First-principles data

With DFT (r2SCAN), we obtain for tetragonal Ca$_{5}$RhPd$_{4}$ (P4/mmm) a lattice parameter along the a axis of 3.541 angstrom, a lattice constant c of 16.76 angstrom, a calculated density of 5.763 g/cm^3, an average nearest-neighbor distance of 3.006 angstrom and a separation of the closest pair of atoms of 2.976 angstrom. With DFT (PBEsol), we obtain for the (100) tetragonal SrYSb surface (I4/mmm) (9.5 Å film) a work function Φ of 3.05 eV. With vdW-DF2, we obtain for monoclinic Ti$_{8}$N$_{3}$O$_{2}$ (C2/m) a density of electronic states g(E) within roughly 0.4 eV on either side of the Fermi level of 0.684 states/eV per atom. With PET-MAD-S 1.6+D3(BJ) (machine-learned potential), we obtain for Cd substituting for Au (Cd$_\text{Au}$) in tetragonal AuCuIn$_{2}$Te$_{4}$ (I$\bar{4}$) (1 in 5) a ΔE$_{sub}$ of -0.78 eV. Calculations on Ca substituting for La (Ca$_\text{La}$) (next to 12 La) in tetragonal La$_{5}$Au (P4/mmm) (1 in 20) with DFT (PBEsol) yield a ΔE$_{sub}$ of 0.30 eV. Calculations on the (100) tetragonal BaTiPt surface (P4/nmm) (11.3 Å film) with DFT (PBEsol) yield a work function Φ of 2.82 eV. With DFT (PBEsol), we obtain for a neutral N vacancy (V$_\text{N}$) in trigonal TaWN (P3m1) (27-atom cell, from the pure elements) (remark: doubtful) an energy of formation of 0.38 eV. Calculations on AlB2-type TaB$_{2}$ (P6/mmm) with r²SCAN+SOC yield a density of electronic states g(E) within roughly 0.4 eV on either side of the Fermi level of 0.301 states/eV per atom. Calculations on a neutral Ga vacancy (V$_\text{Ga}$) (site 3 of 3) in tetragonal La$_{2}$Ir$_{3}$AgGa$_{4}$ (P$\bar{4}$m2) (30-atom cell, from the pure elements) with SevenNet-l3i5 (machine-learned potential) yield an energy of formation of 1.21 eV. Calculations on Cd3Zn2S2Te3 (Imm2) with DFT (PBEsol) yield a S-wave velocity of the polycrystalline material of 1.810 km s⁻¹ and an elastic-constant Debye temperature T$_{D}$ of 200.6 K. Calculations on P substituting for Ge (P$_\text{Ge}$) in thortveitite-type Sc$_{2}$Ge$_{2}$O$_{7}$ (1 in 6) with MS1 yield a cell spin magnetic moment of 1 μB and a largest on-site spin moment of 0.312 μB. With DFT (r2SCAN), we obtain for the neutral H interstitial (H$_\text{i}$) in tetragonal ordered IrGa$_{0.75}$Al$_{0.25}$ (P4/mmm) (32-atom cell) a density of electronic states g(E) within roughly 0.4 eV on either side of the Fermi level of 0.275 states/eV per atom.